Simulation summary

Task: estimate the HSE06 + transition-state theory with a kT/h prefactor result for a Si dangling bond back-bonded to three C atoms near the interface of SiO2 on the polar faces of 4H-SiC (model 3) (0.6 Å into the 4H-SiC from interface 1, the Si face, (0001), of 4H-SiC against SiO2, total charge +1, reaction: Si-H + H in a bond of the channel → bare Si + H2) (remark: one path at one site in one model; this method missed its lab check).
Answer: log10(k_forward [s⁻¹]), ZPE included, at 125 °C 0.3, log10(k_forward [s⁻¹]), ZPE included, at 400 °C 5.7, log10 of the backward rate constant in s⁻¹, including ZPE correction, at 125 °C -0.7 and log10 of the backward rate constant in s⁻¹, including ZPE correction, at 400 °C 5.1

Q: What does r2SCAN + transition-state theory with a kT/h prefactor give for a Si DB with three O nearest neighbours near the Si(001)/SiO2 interface (model #3) (3.6 Å into the amorphous SiO2 from interface 2, total charge 0, reaction: Si-H + H′2 → Si-H′ + HH′) (remark: one path at one site in one model; the same calculation in HSE06 missed its lab check)?
A: The log10(k_forward [s⁻¹]), ZPE included, at 125 °C is -16.5, the log10(k_forward [s⁻¹]), ZPE included, at 400 °C is -4.3, the log10 of the backward rate constant in s⁻¹, including ZPE correction, at 125 °C is -21.1 and the log10 of the backward rate constant in s⁻¹, including ZPE correction, at 400 °C is -7.0.